First-principles data

## Mo interstitial in a-Cu50Ta50, initially placed in the largest voids and relaxed, averaged over sites
r²SCAN results
remark: a learned potential made the glass
q_Bader(Mo) at the lowest-barrier saddle point: -0.09 e
Bader volume of Mo at the transition state of the easiest hop: 16.6 Å^3
atomic magnetic moment of Mo at the saddle of the minimum-barrier hop: 0.0 μB
shortest interatomic distance to Mo at the saddle point of the minimum-barrier jump: 2.45 Å

## amorphous Si40C44H60 (SiC:H, [H] = 42 at.%), reaction Si-Si + H2O → Si-OH + H-Si of one molecule with one Si-Si bond, attack on one representative Si center with 1 H, 1 C and 2 Si neighbors, breaking its 2.4 Å bond to Si with 3 C and 1 Si neighbors at 89°, 111° and 119° to that bond
r2SCAN on r2SCAN+rVV10 geometries results
remark: not checked against measurements; the glass is a bond-switching model
initial-state energy (molecule next to the bond) referenced to the free gas and the bare glass: -0.29 eV

## dissociative ionization of gaseous CH2CN into CH2C + N⁺ + 2 e⁻ by electron impact, parent molecule: cyanomethyl radical
B2GP-PLYP-D3(BJ)//ωB97X-D3(BJ) results
remark: not checked against measurements
thermochemical threshold Eth(0 K): 20.97 eV

## gas-phase dissociation Ru(MeCp)(NH2)⁺ → Ru(MeCp) + NH2⁺
ωB97M-V//ωB97X-D3(BJ) results
remark: not checked against measurements
energy of dissociation at 0 K: 8.23 eV